Simulation summary

| Formula | Space group | Case | Functional | Remark | Result |
|---|---|---|---|---|---|
| AuAg2In | P-3m1 | neutral In-on-Au antisite, 36-atom cell | GGA-PBEsol | doubtful | density of states within about 0.4 eV of the Fermi energy 0.324 states/eV per atom |
| MnRuNiAl | F-43m | - | vdW-DF | - | density of states within about 0.4 eV of the Fermi energy 0.671 states/eV per atom; spin polarization near the Fermi level 64.36 %; maximum spin magnetic moment on a single atom 3.237 Bohr magnetons |
| ordered Cu2Te0.5Se2.5 | Pmmn | bismuth substituting for selenium (BiSe) (next to 4 Cu), 1 in 20 | r²SCAN | - | density of states within about 0.4 eV of the Fermi energy 0.544 states/eV per atom |
| TaMoAs2 | P-3m1 | - | r²SCAN+SOC | - | density of states within about 0.4 eV of the Fermi energy 0.436 states/eV per atom |
| Ta7VC8 | P-1 | neutral C vacancy (site 3 of 4), 32-atom cell | GGA-PBEsol | - | density of states within about 0.4 eV of the Fermi energy 0.360 states/eV per atom |
| Pd5Cu3 intermetallic | Cmmm | - | MVS | - | density of states within about 0.4 eV of the Fermi energy 0.854 states/eV per atom |
| titanium oxide (Ti4O5) | I4/m | vanadium substituting for titanium, 1 in 16 | GGA-PBEsol | - | density of states within about 0.4 eV of the Fermi energy 0.457 states/eV per atom; spin polarization near the Fermi level 3.44 %; maximum spin magnetic moment on a single atom 1.140 Bohr magnetons |
| InAu2Sb | Pmmn | Pb substituting for In, 12.5% Pb | r²SCAN+rVV10 | - | density of states within about 0.4 eV of the Fermi energy 0.364 states/eV per atom |
| Co3Pt4Ni intermetallic | I4/mmm | - | SOGGA | - | density of states within about 0.4 eV of the Fermi energy 1.241 states/eV per atom; spin polarization near the Fermi level -54.03 %; maximum spin magnetic moment on a single atom 1.943 Bohr magnetons |
| Mn7Fe9 intermetallic | Pm-3m | zinc substituting for manganese (ZnMn) (site 3 of 3), 1 in 14 | GGA-PBEsol | - | density of states within about 0.4 eV of the Fermi energy 1.349 states/eV per atom; spin polarization near the Fermi level 49.16 %; maximum spin magnetic moment on a single atom 1.932 Bohr magnetons |
| ZrNi5Zn7 intermetallic | C2 | neutral vacancy on the zinc sublattice (VZn) (next to 4 Ni, 9 Zn and 1 Zr), 26-atom cell | HSE | - | density of states within about 0.4 eV of the Fermi energy 0.381 states/eV per atom |
| anti-CdI2-type Ti2O | P-3m1 | phosphorus substituting for oxygen (PO), 1 in 9 | GGA-PBEsol | - | density of states within about 0.4 eV of the Fermi energy 0.532 states/eV per atom |